Computed values

With PBE, we obtain for Ta3Zr2NbN3 [Cm] (remark: doubtful: it includes the strain energy of another functional's geometry) a mixing energy relative to TaNbN and TaZrN in the P31m structure of -12.43 meV/atom.